First-principles data

r²SCAN molecular dynamics run on Si(111):H (1 H per top Si) + 3.5 HCl/nm², recoil ejection of SiH3 from the surface, kick along the outward normal to the group SiH3 as a whole, which has 1 Si-Si bond to the surface and whose Si lies 0.89 Å below the highest atom, 1.15 nm² cell at 0 K (remark: this method missed its lab check on differences between elements' cohesive energies; the threshold for a recoil of one of its atoms alone could be quite different) finished: recoil energy at the ejection threshold = 3.88 eV, ratio of the threshold recoil energy Tth to the fixed-atom removal energy E_rem = 1.28
r²SCAN molecular dynamics run on surface obtained by adding 3.1 O atoms per nm² to bare Al(100), recoil ejection of O from the surface, kick along the outward normal to the O atom, which has 3 O-Al bonds to the surface and is outermost, 1.27 nm² cell at 0 K (remark: this method missed its lab check on differences between elements' cohesive energies) finished: recoil energy at the ejection threshold = 9.86 eV, ratio of the threshold recoil energy Tth to the fixed-atom removal energy E_rem = 1.24
r²SCAN molecular dynamics run on initially clean TiN(100) surface with H added to a coverage of 2.8 × 10¹⁴ cm⁻², recoil ejection of TiH from the surface, kick along the outward normal to the group TiH as a whole, which has 5 Ti-N bonds to the surface and whose Ti lies 1.74 Å below the highest atom, 0.71 nm² cell at 0 K (remark: not checked against measurements) finished: recoil energy at the ejection threshold = 8.64 eV, ratio of the threshold recoil energy Tth to the fixed-atom removal energy E_rem = 1.02
r²SCAN molecular dynamics run on AlN(101̄0) with every top-layer Al capped by one OH group and every top-layer N capped by one H, recoil ejection of NH from the surface, kick along the outward normal to the group NH as a whole, which has 3 N-Al bonds to the surface and whose N lies 2.25 Å below the highest atom, 0.93 nm² cell at 0 K (remark: not checked against measurements; the threshold for a recoil of one of its atoms alone could be quite different) finished: recoil energy at the ejection threshold = 10.6 eV, ratio of the threshold recoil energy Tth to the fixed-atom removal energy E_rem = 1.32
r²SCAN molecular dynamics run on fluorinated monoclinic HfO2(001), with 7.6 bridging F per nm², then modified (O replaced by 2 F: 5.7 per nm²), recoil ejection of HfF from the surface, kick along the outward normal to the group HfF as a whole, which has 2 Hf-O and 5 Hf-F bonds to the surface and whose Hf lies 1.61 Å below the highest atom, 1.06 nm² cell at 0 K (remark: not checked against measurements; may be off, as the trajectory didn't conserve energy well; the threshold for a recoil of one of its atoms alone could be quite different) finished: threshold kick energy for the Hf to escape as HfF₄ = 7.43 eV
r²SCAN molecular dynamics run on α-quartz SiO₂(0001), initially bare and closed by siloxane bridges, with 7.0 HF per nm² added, recoil ejection of H2O from the surface, kick along the outward normal to the group H2O as a whole, which has no covalent bonds to the surface and whose O lies 0.60 Å below the highest atom, 1.44 nm² cell at 0 K (remark: not checked against measurements; may be off, as the trajectory didn't conserve energy well; the threshold for a recoil of one of its atoms alone could be quite different) finished: recoil energy at the ejection threshold = 0.818 eV, ratio of the threshold recoil energy Tth to the fixed-atom removal energy E_rem = 1.03
r²SCAN molecular dynamics run on fluorinated α-Al2O3(0001), with 15.3 bridging F per nm², then modified (O replaced by 2 F: 0.7 per nm²), recoil ejection of AlF from the surface, kick along the outward normal to the group AlF as a whole with ligands that it shared with its neighbours, which has 2 Al-O, 3 Al-F and 1 F-Al bonds to the surface and whose Al lies 3.50 Å below the highest atom, 1.37 nm² cell at 0 K (remark: not checked against measurements; may be off, as the trajectory didn't conserve energy well; it passes close to another atom; the threshold for a recoil of one of its atoms alone could be quite different) finished: threshold kick energy for the Al to escape as Al₂F₆ = 13.6 eV
r²SCAN molecular dynamics run on (0001)-oriented 4H-SiC surface bearing one H per top Si atom, recoil ejection of SiH from the surface, kick 50° from the outward normal at a random open azimuth to the group SiH as a whole, which has 3 Si-C bonds to the surface and whose Si lies 1.49 Å below the highest atom, 0.98 nm² cell at 0 K (remark: not checked against measurements; it probably has to squeeze past another atom) finished: recoil energy at the ejection threshold = 14.5 eV, ratio of the threshold recoil energy Tth to the fixed-atom removal energy E_rem = 1.41